First-principles data

a-Al<sub>2</sub>O<sub>3</sub> with a surface OH coverage of 7.2 per nm², reaction O-H* + MoO2Cl2 → O-MoO2Cl* + HCl at a full inhibitor layer of hexafluoroacetylacetone (enol) (bound by Hhfac + OH* → C5HO2F6* + H2O; 2.7 per nm²), supercell area of 1.11 nm²
functional: r2SCAN+rVV10
remark: one patch of a glass that a learned potential made; the slab has a lower form
reacting H-Cl distance at the transition state: 1.41 Å
reacting Mo-O distance at the transition state: 1.94 Å
reacting O-H distance at the transition state: 1.45 Å
reacting Mo-Cl distance at the transition state: 2.70 Å